clean (1̄11)-oriented monoclinic HfO₂ surface, surface O atom (bonded to 2 Hf, and to Si of the adsorbate; 0.2 Å above the adsorbate-free surface's top heavy atom) beside the adsorbed product of the step SiCl4 → SiCl3* + Cl*, coverage 0.76 per nm² / r²SCAN on r²SCAN+rVV10 geometries (remark: the product may have lower forms) / Bader charge of O (ground state): -1.51 e / Bader charge of O (with the core hole, counting its charge): -0.89 e